First-principles data

| crystal | space group | system | theory | lattice parameter a [Å] | lattice parameter c [Å] |
|---|---|---|---|---|---|
| tetragonal SiC$_{7}$ | P$\bar{4}$2m | (001) biaxial strain, ε$_{∥}$ = +0.8% | DFT-PBE | 3.842 | 3.797 |